Within HSE06 on r2SCAN geometries, an O atom (bonded to 1 In and 2 Ga; 3.05 Å from the defect) at interstitial H (charge +1; as a hydroxyl; nearest metals Ga at 2.3 Å, Zn at 2.5 Å, Zn at 2.7 Å, In at 2.8 Å and In at 3.5 Å) in InGaZnO₄ (amorphous, quench rate = 270 K/ps) (remark: such values missed their lab check; a learned potential made the glass; includes a lasting rearrangement of the glass) is found to have a ¹⁷O quadrupole coupling constant (C_Q) of 5.75 MHz.